Computed values

Task: estimate the DFT-r2SCAN result for half-Heusler LiCdP.
Answer: compression modulus 59 GPa

Task: estimate the DFT-HSE06 result for Ni2GeO4 [Fd-3m].
Answer: E (HSE06) 241 GPa, HSE06 shear modulus G 92 GPa, B (HSE06) 207 GPa and acoustic impedance Z 44.66 MRayl
Experimentally, it has a bulk modulus of 203 GPa.

Q: What does DFT-r2SCAN give for Zr5GaSn3 [P63/mcm]?
A: The net magnetic moment μ is 0.00 μ_B/atom.

Task: estimate the r2SCAN+rVV10 result for the (100) surface plane of MgAgBi [No. 216].
Answer: surface energy 0.73 J m-2

Q: What does DFT-r2SCAN give for La4TaN5 [No. 79]?
A: The elastic shear modulus is 69 GPa and the tensile modulus is 174 GPa.

Q: What does DFT-r2SCAN give for the (21-30) surface plane of Hf5CuBi3 [No. 193]?
A: The surface energy is 1.12 J m-2.

Q: What does DFT-r2SCAN give for Tl2BaO2 [No. 166]?
A: The mass density is 7.65 g/cc, the E_compound − E_competing phases is 32 meV per atom and the cohesive energy per atom is 3.88 eV/atom.

Q: What does DFT-r2SCAN give for NaV3O7 [No. 62] (remark: the magnetic order is undecided)?
A: The maximum atomic magnetic moment μ_max is 0.61 μB and the magnetization is 0.17 T.

Q: What does r2SCAN+rVV10 give for MgZnS2 [No. 115]?
A: The heat of formation is -1.29 eV/atom.

Q: What does r2SCAN+U give for V5O9 [No. 1]?
A: The compression modulus is 182 GPa.

Task: estimate the r2SCAN+rVV10 result for Hg2GeSe4 [No. 82].
Answer: net magnetic moment μ 0.00 μ_B/atom

Task: estimate the DFT-HSE06 result for Ba2Zr7O16 [No. 148].
Answer: calculated band gap Eg 5.43 eV

Task: estimate the HSE06+D3 result for CuGa3As2Te2 [No. 115].
Answer: calculated direct band gap 1.08 eV, calculated band gap with SOC 0.91 eV, mass density 5.84 g/cc and E_compound − E_competing phases 16 meV per atom

Task: estimate the DFT-r2SCAN result for HgCd2Te3 [No. 9].
Answer: heat of formation -0.44 eV/atom

Task: estimate the r2SCAN+rVV10 result for CaLaFeSnO6 [No. 7].
Answer: elastic shear modulus 81 GPa and tensile modulus 211 GPa

Task: estimate the DFT-r2SCAN result for the (101) surface plane of AuAl [No. 62].
Answer: surface energy 1.16 J m-2

Q: What does r2SCAN+rVV10 give for CrF3 [No. 167]?
A: The cell volume per atom is 11.3 Å^3/atom.

Task: estimate the r2SCAN+rVV10 result for ikunolite (Bi4S3).
Answer: heat of formation -0.28 eV/atom

Task: estimate the a test of r2SCAN+U's magnetic order (no splitting calculated) result for CaV4O6 [No. 11] (remark: not an altermagnet).
Answer: mean AM spin splitting at the HSE06 level 0.000 eV

Task: estimate the r2SCAN+rVV10 result for Mg3Te2S [P3m1].
Answer: mass density 3.39 g/cc, E_compound − E_competing phases 81 meV per atom and cohesive energy per atom 3.42 eV/atom

Q: What does HSEsol give for Mg5TeSe4 [I-4m2]?
A: The calculated direct band gap is 2.90 eV, the calculated band gap with SOC is 2.64 eV, the mass density is 3.45 g/cc and the E_compound − E_competing phases is 36 meV per atom.

Q: What does DFT-r2SCAN give for the (103) surface of La2Mn3IrSi4 [P-4m2]?
A: The surface energy is 1.26 J m-2.

Task: estimate the DFT-r2SCAN result for the (0001) surface of Al3BC3 [P63/mmc] (remark: may be polar).
Answer: surface energy 2.13 J m-2

Task: estimate the DFT-r2SCAN result for Cs2Pd3 [No. 166].
Answer: compression modulus 18 GPa